[r²SCAN+rVV10] NiO (Fm-3m) (remark: not the ground state; doubtful: it includes the strain energy of another functional's geometry): formation energy = -1.11 eV/atom; vs experiment: formation enthalpy -239.7 kJ/mol (rocksalt, 298 K)
[PBE+SOC] W2SiGe3 (Amm2) (remark: doubtful: it includes the strain energy of another functional's geometry): formation energy = 0.01 eV/atom
[SevenNet-0 (machine-learned potential)] RuCoCu4Al6 (P2/m): formation energy = -0.29 eV/atom
[PBE+D3(BJ)] MgSnO2 (Imma): formation energy = -1.83 eV/atom
[RPBE+D3] Li2PbNP (P4/mmm) (remark: doubtful: it includes the strain energy of another functional's geometry): formation energy = 0.01 eV/atom
[PBE+D3(BJ)] Al2SeTe2 (R-3m): formation energy = -0.43 eV/atom
[GGA-PBE] NiHfF6 (Fm-3m): formation energy = -3.01 eV/atom
[GGA-PBE] BN, two-dimensional (2D) nanosheet: formation energy = -1.29 eV/atom
[SevenNet-l3i5 (machine-learned potential)] Y2TaNbO8 (C2): formation energy = -3.17 eV/atom
[GGA-PBE] ScInN2 (C2/m) (remark: doubtful: it includes the strain energy of another functional's geometry): formation energy = -0.73 eV/atom
[r²SCAN] Sn4S3SeTe4 (P3m1) (remark: doubtful: it includes the strain energy of another functional's geometry): formation energy = -0.20 eV/atom
[GGA-PBE] InScBiI (P-6m2) (remark: doubtful: it includes the strain energy of another functional's geometry): formation energy = -0.47 eV/atom
[TPSS] cubic GeSe: formation energy = -0.26 eV/atom; vs experiment: GeSe (Pnma): formation enthalpy -50.3 kJ/mol (298.15 K)
[MACE-MPA-0+D3(BJ) (machine-learned potential)] AgInSTe (C2), ordered, space group C2: formation energy = -0.31 eV/atom
[optB88-vdW] La3Zn (Pm-3m): formation energy = -0.08 eV/atom
[MACE-MPA-0 (machine-learned potential)] CuGaAsCl (I212121) (remark: doubtful: it relaxed to a cell whose proportions differ from the given one's by over 8%): formation energy = -0.30 eV/atom